Relaxed structures from a DFT study of the reaction SiCl4* → SiCl3* + Cl* on Si-terminated tetragonal MoSi2(112) precovered with 8.1 Cl per nm²

They can include metastable forms and reference structures, such as a clean host or a free molecule. Learned potentials proposed many of the starting structures, and made any amorphous part.

A slab (Cl10Mo24Si60), relaxed in rev-vdW-DF2 with the first 48 atoms held:
94
Lattice="12.8556 0 0 -3.222 9.6417 0 0 0 27.5" pbc="T T F"
Si 3.178 3.18 6
Si 9.606 3.18 6
Si -0.039 6.394 6
Si 6.389 6.394 6
Si 3.172 9.608 6
Si 9.6 9.608 6
Si 5.609 2.397 6.673
Si 12.036 2.397 6.673
Si 2.392 5.611 6.673
Si 8.82 5.611 6.673
Si -0.825 8.825 6.673
Si 5.603 8.825 6.673
Mo 1.581 1.583 7.321
Mo 8.009 1.583 7.321
Mo 4.793 4.797 7.321
Mo 11.22 4.797 7.321
Mo 1.576 8.011 7.321
Mo 8.004 8.011 7.321
Si 3.982 0.769 7.968
Si 10.41 0.769 7.968
Si 0.765 3.983 7.968
Si 7.193 3.983 7.968
Si 3.977 7.197 7.968
Si 10.404 7.197 7.968
Si 3.196 3.199 8.641
Si 9.624 3.199 8.641
Si -0.02 6.413 8.641
Si 6.407 6.413 8.641
Si 3.191 9.627 8.641
Si 9.619 9.627 8.641
Mo 5.597 2.385 9.289
Mo 12.024 2.385 9.289
Mo 2.38 5.599 9.289
Mo 8.808 5.599 9.289
Mo -0.836 8.813 9.289
Mo 5.591 8.813 9.289
Si 1.57 1.571 9.937
Si 7.997 1.571 9.937
Si 4.781 4.785 9.937
Si 11.209 4.785 9.937
Si 1.564 7.999 9.937
Si 7.992 7.999 9.937
Si 4 0.787 10.609
Si 10.428 0.787 10.609
Si 0.784 4.001 10.609
Si 7.212 4.001 10.609
Si 3.995 7.215 10.609
Si 10.423 7.215 10.609
Mo 3.196 3.177 11.249
Mo 9.607 3.192 11.222
Mo 3.175 9.619 11.24
Mo -0.02 6.41 11.258
Mo 6.395 6.393 11.265
Mo 9.612 9.608 11.264
Si 2.425 5.601 11.848
Si 5.593 2.372 11.914
Si 8.75 5.662 11.868
Si -0.825 8.836 11.874
Si 5.596 8.825 11.878
Si 12.008 2.37 12.012
Si 8.057 1.599 12.531
Si -1.477 4.737 12.536
Si 1.593 1.606 12.62
Si 4.831 4.751 12.722
Si 1.627 8.066 12.653
Si 8.038 8.012 12.805
Mo 4.002 7.242 13.149
Mo 10.398 0.798 13.191
Mo 7.267 3.936 13.209
Mo 0.866 4.047 13.175
Mo -2.387 7.22 13.172
Mo 3.996 0.772 13.255
Si 3.213 3.254 13.841
Si 0.064 6.363 13.79
Si 6.331 6.643 13.82
Si -3.018 9.561 13.78
Si 9.56 4.892 13.964
Si 2.571 5.627 14.33
Si 6.146 2.013 14.436
Si 2.977 9.267 14.415
Si 9.302 2.647 14.475
Si -0.502 8.543 14.478
Si 5.589 8.968 14.531
Si 11.799 1.329 15.143
Cl -0.068 3.26 15.435
Cl 6.691 5.22 15.402
Cl 3.066 1.848 15.498
Cl 9.808 6.358 15.565
Cl 2.481 8.643 16.374
Cl 5.967 2.356 16.502
Cl -0.84 8.563 16.54
Cl 9.224 2.722 16.583
Cl 5.794 8.6 16.58
Cl 11.965 0.635 17.074
